Computed values

Within r2SCAN, ordered Al0.75Ga0.25Sb0.25As0.75 [No. 160] (remark: doubtful: it includes the strain energy of another functional's geometry) is found to have a ΔE_mix vs. P-43m Al4SbAs3 and P-43m Ga4SbAs3 of 2.179 meV/atom.

Within PBEsol, an isolated sheet of HfPt2S6 [No. 162] (1-layer slab) is found to have a calculated smallest valence-to-conduction band gap at the same k-point of 1.563 eV.

Within PET-OMat-S (machine-learned potential), CoAuSi4 [No. 166] (remark: without LO-TO splitting) is found to have an ω_max(Γ) of 346 cm-1.

A neutral Si vacancy (site 4 of 4) in SnSi4CGe4 [Cm] (30-atom cell, from the pure elements) was studied in BLYP (remark: doubtful: it includes the strain energy of another functional's geometry), where its formation energy E_f equals 0.80 eV.

Within LDA, the (010) facet of SnSi2CGe2 [No. 8] (film thickness 7.4 Å) (remark: doubtful: it includes the strain energy of another functional's geometry) is found to have a surface energy per unit area of 0.94 J m-2.

Within PBE+D3(BJ), the In_Pt defect in ZrPtSe4 [No. 164] (site fraction 1/4) is found to have a substitution energy E_sub of 0.55 eV.

Within PBEsol, the V_Ge× defect (site 6 of 6) in ordered Si0.5Ge0.5 [No. 1] (24-site supercell) is found to have an average outward displacement of the defect's nearest neighbors of -0.173 angstrom and a max. displacement of host atoms of 0.384 angstrom.

NbWS2Se2 [No. 156] was studied in LDA, where its DOS within ~0.4 eV of E_F equals 0.387 states/eV per atom.